Relaxed structures from a DFT study of CH2 adsorbed on Si-terminated NiSi2(111) precovered with 5.2 CH3 per nm²

They can include metastable forms and reference structures, such as a clean host or a free molecule. Learned potentials proposed many of the starting structures, and made any amorphous part.

A slab (C7H20Ni36Si72), relaxed in rev-vdW-DF2 with the first 54 atoms held:
135
Lattice="11.5344 0 0 -5.7672 9.9891 0 0 0 27.5" pbc="T T F"
Si 0 2.22 6
Si 3.845 2.22 6
Si 7.69 2.22 6
Si -1.922 5.55 6
Si 1.922 5.55 6
Si 5.767 5.55 6
Si -3.845 8.879 6
Si 0 8.879 6
Si 3.845 8.879 6
Ni 1.922 1.11 6.785
Ni 5.767 1.11 6.785
Ni 9.612 1.11 6.785
Ni 0 4.44 6.785
Ni 3.845 4.44 6.785
Ni 7.69 4.44 6.785
Ni -1.922 7.769 6.785
Ni 1.922 7.769 6.785
Ni 5.767 7.769 6.785
Si 0 0 7.57
Si 3.845 0 7.57
Si 7.69 0 7.57
Si -1.922 3.33 7.57
Si 1.922 3.33 7.57
Si 5.767 3.33 7.57
Si -3.845 6.659 7.57
Si 0 6.659 7.57
Si 3.845 6.659 7.57
Si 1.922 1.11 9.139
Si 5.767 1.11 9.139
Si 9.612 1.11 9.139
Si 0 4.44 9.139
Si 3.845 4.44 9.139
Si 7.69 4.44 9.139
Si -1.922 7.769 9.139
Si 1.922 7.769 9.139
Si 5.767 7.769 9.139
Ni 0 0 9.924
Ni 3.845 0 9.924
Ni 7.69 0 9.924
Ni -1.922 3.33 9.924
Ni 1.922 3.33 9.924
Ni 5.767 3.33 9.924
Ni -3.845 6.659 9.924
Ni 0 6.659 9.924
Ni 3.845 6.659 9.924
Si 0 2.22 10.709
Si 3.845 2.22 10.709
Si 7.69 2.22 10.709
Si -1.922 5.55 10.709
Si 1.922 5.55 10.709
Si 5.767 5.55 10.709
Si -3.845 8.879 10.709
Si 0 8.879 10.709
Si 3.845 8.879 10.709
Si -1.887 3.309 12.283
Si 1.958 3.3 12.274
Si 5.804 3.326 12.293
Si -3.812 6.646 12.284
Si 0.029 6.638 12.282
Si 3.87 6.641 12.282
Si -5.73 9.963 12.287
Si -1.896 9.966 12.302
Si 1.959 9.973 12.304
Ni 0.042 2.195 13.028
Ni 3.885 2.209 13.029
Ni -1.885 5.524 13.031
Ni 1.945 5.513 13.01
Ni 7.729 2.213 13.056
Ni 5.795 5.56 13.052
Ni -3.827 8.85 13.074
Ni 0.036 8.852 13.051
Ni 3.892 8.852 13.051
Si 1.966 1.093 13.813
Si 5.8 1.093 13.801
Si 9.658 1.091 13.795
Si 0.03 4.412 13.816
Si 3.88 4.425 13.818
Si 7.718 4.437 13.821
Si -1.887 7.737 13.826
Si 1.962 7.733 13.8
Si 5.803 7.758 13.933
Si 1.923 5.474 15.403
Si 0.07 2.174 15.46
Si 3.921 2.206 15.47
Si 7.748 2.204 15.534
Si -1.859 5.495 15.46
Si 5.802 5.551 15.451
Si 0.082 8.831 15.53
Si 3.91 8.848 15.485
Si -3.778 8.852 15.521
Ni 5.835 1.072 16.044
Ni 9.672 1.079 16.037
Ni 2.013 1.098 16.062
Ni 0.043 4.374 16.077
Ni 3.883 4.433 16.084
Ni 7.708 4.439 16.08
Ni -1.845 7.716 16.085
Ni 2.013 7.696 16.05
Ni 5.84 7.769 16.275
Si -1.878 3.301 16.936
Si 1.979 3.313 16.922
Si 5.802 3.291 16.928
Si -3.719 6.615 16.917
Si 0.083 6.598 16.939
Si 3.813 6.567 16.946
Si 1.989 9.944 16.913
Si -1.846 9.964 16.922
Si 0.083 0.059 16.957
C 5.049 7.197 18.134
H 5.654 6.454 18.67
C 0.129 0.327 18.844
C 5.747 3.291 18.83
C -1.97 3.418 18.832
C 0.169 6.573 18.837
H 4.805 8.048 18.774
C -1.925 9.886 18.82
C 2.055 9.887 18.819
H 0.481 1.353 19.028
H -2.084 4.475 19.111
H 0.988 5.904 19.146
H 2.7 9.059 19.145
H -2.788 9.273 19.12
H 8.223 0.839 19.219
H 3.73 0.906 19.242
H 6.451 2.555 19.243
H 8.696 2.871 19.224
H 4.729 3.032 19.157
H 6 4.287 19.221
H 0.369 7.579 19.232
H -1.02 9.42 19.233
H 1.05 9.734 19.237
H 10.673 0.203 19.303
H -1.053 3.022 19.293
H -0.775 6.207 19.264
H -4.935 9.617 19.319

A slab (C7H20Ni36Si72), relaxed in rev-vdW-DF2 with the first 54 atoms held:
135
Lattice="11.5344 0 0 -5.7672 9.9891 0 0 0 27.5" pbc="T T F"
Si 0 2.22 6
Si 3.845 2.22 6
Si 7.69 2.22 6
Si -1.922 5.55 6
Si 1.922 5.55 6
Si 5.767 5.55 6
Si -3.845 8.879 6
Si 0 8.879 6
Si 3.845 8.879 6
Ni 1.922 1.11 6.785
Ni 5.767 1.11 6.785
Ni 9.612 1.11 6.785
Ni 0 4.44 6.785
Ni 3.845 4.44 6.785
Ni 7.69 4.44 6.785
Ni -1.922 7.769 6.785
Ni 1.922 7.769 6.785
Ni 5.767 7.769 6.785
Si 0 0 7.57
Si 3.845 0 7.57
Si 7.69 0 7.57
Si -1.922 3.33 7.57
Si 1.922 3.33 7.57
Si 5.767 3.33 7.57
Si -3.845 6.659 7.57
Si 0 6.659 7.57
Si 3.845 6.659 7.57
Si 1.922 1.11 9.139
Si 5.767 1.11 9.139
Si 9.612 1.11 9.139
Si 0 4.44 9.139
Si 3.845 4.44 9.139
Si 7.69 4.44 9.139
Si -1.922 7.769 9.139
Si 1.922 7.769 9.139
Si 5.767 7.769 9.139
Ni 0 0 9.924
Ni 3.845 0 9.924
Ni 7.69 0 9.924
Ni -1.922 3.33 9.924
Ni 1.922 3.33 9.924
Ni 5.767 3.33 9.924
Ni -3.845 6.659 9.924
Ni 0 6.659 9.924
Ni 3.845 6.659 9.924
Si 0 2.22 10.709
Si 3.845 2.22 10.709
Si 7.69 2.22 10.709
Si -1.922 5.55 10.709
Si 1.922 5.55 10.709
Si 5.767 5.55 10.709
Si -3.845 8.879 10.709
Si 0 8.879 10.709
Si 3.845 8.879 10.709
Si -1.885 3.322 12.3
Si 1.95 3.316 12.28
Si 5.809 3.314 12.285
Si -3.804 6.641 12.302
Si 0.024 6.645 12.285
Si 3.874 6.639 12.286
Si -5.725 9.96 12.294
Si -1.888 9.978 12.281
Si 1.954 9.963 12.283
Ni 0.038 2.19 13.038
Ni 3.884 2.216 13.017
Ni 7.729 2.191 13.026
Ni 1.947 5.537 13.034
Ni 5.801 5.531 13.046
Ni 0.021 8.857 13.035
Ni 3.877 8.852 13.037
Ni -1.886 5.553 13.087
Ni -3.782 8.853 13.065
Si 1.968 1.094 13.815
Si 5.803 1.092 13.805
Si 9.651 1.084 13.823
Si 0.037 4.413 13.818
Si 3.872 4.432 13.81
Si 7.723 4.408 13.797
Si 1.947 7.747 13.826
Si 5.805 7.755 13.796
Si -1.87 7.751 13.945
Si 3.915 2.269 15.406
Si 0.047 8.861 15.43
Si 0.063 2.155 15.479
Si 7.752 2.165 15.47
Si 1.956 5.527 15.466
Si 5.823 5.521 15.52
Si 3.894 8.826 15.483
Si -3.761 8.853 15.493
Si -1.865 5.515 15.572
Ni 7.734 4.377 16.038
Ni 5.847 7.75 16.037
Ni 9.666 1.045 16.08
Ni 2.027 1.092 16.079
Ni 5.811 1.083 16.061
Ni 0.055 4.366 16.067
Ni 3.882 4.451 16.073
Ni 1.944 7.751 16.083
Ni -1.84 7.723 16.279
Si 3.919 0.096 16.905
Si -1.879 3.263 16.921
Si 1.991 3.3 16.911
Si 5.802 3.29 16.926
Si 3.896 6.657 16.934
Si -5.696 9.958 16.921
Si 1.961 9.958 16.933
Si 0.107 6.561 16.985
Si 7.709 6.574 16.953
C -1.759 8.732 18.115
H -0.808 8.643 18.65
C 0.168 0.021 18.819
C 5.638 3.173 18.818
C 9.641 3.239 18.824
C 3.884 6.725 18.836
H -2.612 8.531 18.767
C 0.281 6.304 18.867
C 7.594 6.42 18.851
H 4.797 2.498 19.041
H 0.992 5.483 19.037
H 6.971 5.553 19.106
H 0.166 1.068 19.153
H 8.93 2.476 19.173
H -0.891 2.991 19.202
H -2.189 4.216 19.231
H 3.167 5.992 19.232
H 4.879 6.503 19.245
H 3.58 7.73 19.165
H -4.666 9.544 19.167
H 6.553 2.75 19.259
H 5.423 4.149 19.276
H -0.684 6.02 19.311
H -2.941 6.269 19.282
H 7.151 7.317 19.306
H 5.076 9.49 19.266
H 0.652 7.211 19.367

A slab (C7H20Ni36Si72), relaxed in rev-vdW-DF2 with the first 54 atoms held:
135
Lattice="11.5344 0 0 -5.7672 9.9891 0 0 0 27.5" pbc="T T F"
Si 0 2.22 6
Si 3.845 2.22 6
Si 7.69 2.22 6
Si -1.922 5.55 6
Si 1.922 5.55 6
Si 5.767 5.55 6
Si -3.845 8.879 6
Si 0 8.879 6
Si 3.845 8.879 6
Ni 1.922 1.11 6.785
Ni 5.767 1.11 6.785
Ni 9.612 1.11 6.785
Ni 0 4.44 6.785
Ni 3.845 4.44 6.785
Ni 7.69 4.44 6.785
Ni -1.922 7.769 6.785
Ni 1.922 7.769 6.785
Ni 5.767 7.769 6.785
Si 0 0 7.57
Si 3.845 0 7.57
Si 7.69 0 7.57
Si -1.922 3.33 7.57
Si 1.922 3.33 7.57
Si 5.767 3.33 7.57
Si -3.845 6.659 7.57
Si 0 6.659 7.57
Si 3.845 6.659 7.57
Si 1.922 1.11 9.139
Si 5.767 1.11 9.139
Si 9.612 1.11 9.139
Si 0 4.44 9.139
Si 3.845 4.44 9.139
Si 7.69 4.44 9.139
Si -1.922 7.769 9.139
Si 1.922 7.769 9.139
Si 5.767 7.769 9.139
Ni 0 0 9.924
Ni 3.845 0 9.924
Ni 7.69 0 9.924
Ni -1.922 3.33 9.924
Ni 1.922 3.33 9.924
Ni 5.767 3.33 9.924
Ni -3.845 6.659 9.924
Ni 0 6.659 9.924
Ni 3.845 6.659 9.924
Si 0 2.22 10.709
Si 3.845 2.22 10.709
Si 7.69 2.22 10.709
Si -1.922 5.55 10.709
Si 1.922 5.55 10.709
Si 5.767 5.55 10.709
Si -3.845 8.879 10.709
Si 0 8.879 10.709
Si 3.845 8.879 10.709
Si -1.892 3.318 12.29
Si 1.966 3.304 12.3
Si 5.798 3.306 12.288
Si -3.812 6.642 12.284
Si 3.88 6.636 12.296
Si 0.027 6.652 12.291
Si -5.728 9.979 12.282
Si -1.89 9.979 12.276
Si 1.957 9.977 12.278
Ni 0.037 2.201 13.039
Ni 7.713 2.194 13.043
Ni -1.892 5.543 13.049
Ni 1.95 5.53 13.037
Ni 5.806 5.525 13.045
Ni -3.804 8.865 13.023
Ni 0.031 8.89 13.043
Ni 3.889 8.864 13.026
Ni 3.9 2.182 13.073
Si 1.955 1.087 13.826
Si 9.648 1.096 13.819
Si 0.031 4.419 13.818
Si 3.879 4.416 13.797
Si 7.728 4.414 13.826
Si -1.884 7.759 13.824
Si 1.954 7.755 13.775
Si 5.815 7.751 13.787
Si 5.816 1.1 13.937
Si -3.778 8.849 15.447
Si 3.973 8.812 15.448
Si 0.064 8.881 15.439
Si 0.047 2.183 15.484
Si 3.91 2.197 15.525
Si 7.749 2.175 15.45
Si -1.872 5.531 15.492
Si 1.962 5.532 15.511
Si 5.835 5.504 15.515
Ni 3.882 4.429 16.037
Ni 5.871 7.718 16.033
Ni 1.99 7.769 16.017
Ni 1.976 1.076 16.082
Ni 9.657 1.051 16.087
Ni 0.039 4.407 16.074
Ni 7.756 4.382 16.086
Ni -1.837 7.768 16.084
Ni 5.814 1.101 16.28
Si -1.868 3.287 16.931
Si 1.967 3.306 16.921
Si -3.767 6.628 16.933
Si 0.076 6.642 16.916
Si 3.908 6.652 16.912
Si -5.71 9.936 16.933
Si -1.938 9.944 16.931
Si 2.061 9.89 16.907
Si 5.792 3.368 16.972
C 6.633 0.527 18.132
H 0.256 9.787 18.678
H 6.928 1.368 18.763
C 1.931 3.262 18.822
C -3.674 6.612 18.832
C 0.085 6.641 18.819
C 3.861 6.792 18.817
C 5.766 9.962 18.832
C 5.724 3.578 18.864
H 5.374 4.59 19.105
H 3.339 7.718 19.101
H -0.112 1.01 19.178
H 2.718 2.592 19.199
H 0.954 2.889 19.16
H 2.078 4.266 19.244
H -0.641 5.907 19.194
H -2.839 5.972 19.152
H 1.081 6.373 19.197
H 4.877 6.822 19.234
H -3.502 7.633 19.204
H -0.182 7.637 19.201
H 4.904 9.385 19.196
H 5.022 2.852 19.3
H 6.717 3.435 19.314
H 3.324 5.942 19.261
H 6.937 6.215 19.275
H -4.844 9.54 19.253

A slab (C7H20Ni36Si72), relaxed in rev-vdW-DF2 with the first 54 atoms held:
135
Lattice="11.5344 0 0 -5.7672 9.9891 0 0 0 27.5" pbc="T T F"
Si 0 2.22 6
Si 3.845 2.22 6
Si 7.69 2.22 6
Si -1.922 5.55 6
Si 1.922 5.55 6
Si 5.767 5.55 6
Si -3.845 8.879 6
Si 0 8.879 6
Si 3.845 8.879 6
Ni 1.922 1.11 6.785
Ni 5.767 1.11 6.785
Ni 9.612 1.11 6.785
Ni 0 4.44 6.785
Ni 3.845 4.44 6.785
Ni 7.69 4.44 6.785
Ni -1.922 7.769 6.785
Ni 1.922 7.769 6.785
Ni 5.767 7.769 6.785
Si 0 0 7.57
Si 3.845 0 7.57
Si 7.69 0 7.57
Si -1.922 3.33 7.57
Si 1.922 3.33 7.57
Si 5.767 3.33 7.57
Si -3.845 6.659 7.57
Si 0 6.659 7.57
Si 3.845 6.659 7.57
Si 1.922 1.11 9.139
Si 5.767 1.11 9.139
Si 9.612 1.11 9.139
Si 0 4.44 9.139
Si 3.845 4.44 9.139
Si 7.69 4.44 9.139
Si -1.922 7.769 9.139
Si 1.922 7.769 9.139
Si 5.767 7.769 9.139
Ni 0 0 9.924
Ni 3.845 0 9.924
Ni 7.69 0 9.924
Ni -1.922 3.33 9.924
Ni 1.922 3.33 9.924
Ni 5.767 3.33 9.924
Ni -3.845 6.659 9.924
Ni 0 6.659 9.924
Ni 3.845 6.659 9.924
Si 0 2.22 10.709
Si 3.845 2.22 10.709
Si 7.69 2.22 10.709
Si -1.922 5.55 10.709
Si 1.922 5.55 10.709
Si 5.767 5.55 10.709
Si -3.845 8.879 10.709
Si 0 8.879 10.709
Si 3.845 8.879 10.709
Si -1.893 3.309 12.281
Si 1.955 3.302 12.285
Si 5.804 3.315 12.302
Si -3.813 6.646 12.274
Si 0.031 6.64 12.285
Si 3.879 6.642 12.283
Si -5.733 9.965 12.274
Si -1.899 9.964 12.301
Si 1.959 9.971 12.302
Ni 0.034 2.196 13.022
Ni -1.888 5.53 13.021
Ni 1.949 5.521 13.017
Ni 5.807 5.554 13.044
Ni 3.899 8.853 13.045
Ni 3.873 2.201 13.05
Ni 7.734 2.206 13.069
Ni -3.832 8.848 13.063
Ni 0.032 8.851 13.051
Si 1.95 1.088 13.818
Si 5.801 1.089 13.794
Si 9.658 1.083 13.825
Si 0.029 4.414 13.786
Si 3.885 4.427 13.796
Si 7.725 4.432 13.823
Si -1.893 7.741 13.817
Si 1.966 7.747 13.798
Si 5.804 7.749 13.92
Si 0.052 2.19 15.444
Si -1.864 5.511 15.447
Si 1.923 5.479 15.446
Si 5.821 5.541 15.447
Si 3.919 8.828 15.448
Si 3.905 2.208 15.523
Si 7.759 2.192 15.542
Si -3.789 8.848 15.477
Si 0.078 8.835 15.524
Ni 5.828 1.078 16.038
Ni 0.028 4.388 16.031
Ni 9.681 1.049 16.086
Ni 1.978 1.09 16.077
Ni 3.896 4.448 16.05
Ni 7.731 4.431 16.085
Ni -1.857 7.73 16.073
Ni 2.01 7.702 16.051
Ni 5.849 7.751 16.272
Si 0.079 0.049 16.91
Si -1.867 3.3 16.938
Si 1.969 3.32 16.925
Si 5.808 3.304 16.918
Si -3.709 6.611 16.913
Si 0.069 6.603 16.928
Si 3.823 6.58 16.947
Si 1.977 9.937 16.918
Si -1.857 9.959 16.911
C 5.021 7.269 18.145
H 5.645 6.579 18.726
H 4.75 8.159 18.727
C 1.976 3.334 18.83
C 5.793 3.322 18.822
C 9.631 3.293 18.84
C 0.081 6.62 18.831
C -1.928 9.895 18.811
C 2.006 9.925 18.823
H -2.935 9.569 19.114
H 8.169 0.887 19.204
H -1.182 2.562 19.233
H 2.65 2.553 19.208
H 6.478 2.563 19.226
H 8.628 3.032 19.204
H 0.966 3.128 19.213
H 4.781 3.115 19.195
H -1.654 4.294 19.221
H 2.317 4.308 19.21
H 6.104 4.313 19.186
H 0.808 5.891 19.215
H -0.919 6.373 19.217
H 0.366 7.615 19.201
H 2.659 9.112 19.173
H -1.198 9.169 19.197
H 0.996 9.775 19.23
H 4.051 0.888 19.256
